{"formula": "shorted MFM stack of CoSi2(110)/o-Hf0.5Zr0.5O2(001) (Pca21)/CoSi2(110)", "case": "t = 8 cation layers, ordered alloy, fluorite CoSi2 strain-matched to the film, abrupt monodomain model, P = 0 for cubic fluorite", "xc": "LDA on r²SCAN+rVV10 geometries", "remark": "the same calculation in r2SCAN+rVV10 missed its lab check; includes any change in the interface's bonding", "change in the electron barrier on polarization switching (pointing away from the electrode minus toward it) [eV]": -0.10}
{"formula": "Ti3AlC(001)/a-HfO2/Ti3AlC(001) MIM structure", "case": "mean line of the regular Ti atoms inside the electrode in a stack", "xc": "LAK ΔSCF on r²SCAN geometries", "remark": "one small model of the interface", "core-level Ti 2p3/2 binding energy (from the Fermi level, calibrated to one measured line) [eV]": 454.17}